Q: What does rev-vdW-DF2 give for substitutional In at the Ni site 4.2 Å below the Al/Ni-terminated NiAl(110) surface (remark: this method missed its lab check on pure metals)?
A: The ΔE for host + InH3(g) → host with In replacing one Ni + 3/2 H2(g) + Ni(s, ferromagnetic) is 1.14 eV.